DFT results

V2Pt3S3Se7 (Cm, no. 8), 2D form, 2 monolayers by rVV10 (remark: doubtful) → E_vac − E_VBM 5.19 eV
PtIn2 (Fm-3m), Cd substituting for In, 1 in 16 by r²SCAN → substitution energy 0.36 eV